{"compound": "Sr2Rh2Ga3", "space_group": "C2/m", "system": "Pd substituting for Rh, 1 in 8", "method": "PET-OMat-S (machine-learned potential)", "energy of substitution [eV]": -0.23}
{"compound": "AgCuHgGeS4", "space_group": "I-4", "system": "Cl substituting for S, 1 in 16", "method": "MACE-MPA-0 (machine-learned potential)", "energy of substitution [eV]": -0.28}
{"compound": "Ba3Au2Zn2As4", "space_group": "P-3m1", "system": "Mg substituting for Au, 1 in 6", "method": "PBEsol", "energy of substitution [eV]": 0.73}
{"compound": "tetragonal ordered In0.4Ga0.6N", "space_group": "I-4m2", "system": "arsenic on the nitrogen site (AsN) (site 2 of 3), substituted fraction x = 1/25", "method": "r²SCAN", "energy of substitution [eV]": 1.94}
{"compound": "orthorhombic V3MnIr4", "space_group": "Cmmm", "system": "nickel on the iridium site (Ni_Ir) (site 2 of 2), substituted fraction x = 1/16", "method": "PBEsol", "energy of substitution [eV]": 0.55}
{"compound": "B2 PdAl", "space_group": "Pm-3m", "system": "Co substituting for Al, 1 in 16", "method": "HSE06", "remark": "doubtful", "energy of substitution [eV]": 0.83}
{"compound": "cubic CdS", "space_group": "F-43m", "system": "lutetium on the cadmium site (LuCd), substituted fraction x = 1/16", "method": "r²SCAN", "remark": "doubtful", "energy of substitution [eV]": -1.87}
{"compound": "monoclinic Ti2Pd3", "space_group": "C2/m", "system": "indium on the titanium site (InTi), substituted fraction x = 1/12", "method": "PBEsol", "energy of substitution [eV]": 0.11}
{"compound": "trigonal CaZnIn", "space_group": "P31m", "system": "silver on the zinc site (AgZn), substituted fraction x = 1/9", "method": "r²SCAN+rVV10", "energy of substitution [eV]": 0.07}
{"compound": "orthorhombic SnS", "space_group": "Pnma", "system": "calcium on the tin site (CaSn), substituted fraction x = 1/16", "method": "LDA", "remark": "doubtful: it includes the strain energy of another functional's geometry", "energy of substitution [eV]": -3.03}
{"compound": "tetragonal Hf2PdAg3", "space_group": "P4mm", "system": "gold on the palladium site (AuPd), substituted fraction x = 1/4", "method": "AM05", "remark": "doubtful: it includes the strain energy of another functional's geometry", "energy of substitution [eV]": 0.38}
{"compound": "enargite-type Cu3SbS4", "system": "tin on the copper site (SnCu) (site 2 of 2), substituted fraction x = 1/12", "method": "SOGGA", "remark": "doubtful: it includes the strain energy of another functional's geometry", "energy of substitution [eV]": 0.43}